DFT results

We ran r2SCAN ΔSCF on a substitutional P impurity at the O site in MgO (magnesia) in Fm3̄m, cubic (charge -1, atom: Mg with 5 O at 1.98 to 2.19 Å and 1 P at 2.27 Å, 2.3 Å from the defect) (remark: such values missed their lab check, which had only other elements; the frozen core may make Mg's shifts 10 to 20% too large) and found that its Mg 2p core-level binding energy shift from the defect-free crystal is -1.06 eV, its initial-state contribution to the Mg 2p core-level shift relative to the perfect crystal is -0.74 eV and its final-state term of the Mg 2p CLS (referenced to the defect-free bulk) is -0.32 eV.
We ran r2SCAN ΔSCF on the Li-Mg pair (Liᵢ–Mg_Zn) in wurtzite zinc(II) oxide (charge +1, atom: Mg with 4 O at 1.96 to 2.00 Å, part of the defect) (remark: such values missed their lab check, which had only other elements; the frozen core may make Mg's shifts 10 to 20% too large) and found that its Mg 2p core-level binding energy shift relative to substitutional Mg on the Zn site in charge state 0 is 0.53 eV, its initial-state contribution to the Mg 2p core-level shift relative to substitutional Mg on the Zn site in charge state 0 is 0.51 eV and its core-hole screening contribution to the Mg 2p binding-energy shift with respect to substitutional Mg_Zn with charge 0 is 0.02 eV.
We ran HSE06 ΔSCF on r2SCAN geometries on the O-Mg pair (Oᵢ–Mg_Zn) in InGaZnO₄ (IGZO) in P2/m, monoclinic (Ga and Zn ordered in rows, charge -2, atom: Mg with 6 O at 2.00 to 2.22 Å, part of the defect) (remark: such values missed their lab check, which had only other elements; the frozen core may make Mg's shifts 10 to 20% too large) and found that its Mg 2p core-level binding energy shift relative to substitutional Mg on the Zn site in charge state 0 is -0.86 eV.
When the Mg-Mg pair (Mg_Si–Mg_Si) in α-quartz silicon dioxide (charge -2, atom: Mg with 4 O at 1.85 to 2.03 Å, part of the defect) is calculated with HSE06 ΔSCF on r2SCAN geometries (remark: such values missed their lab check, which had only other elements; the frozen core may make Mg's shifts 10 to 20% too large), the Mg 2p core-level binding energy shift relative to substitutional Mg on the Si site in charge state -2 is 1.34 eV.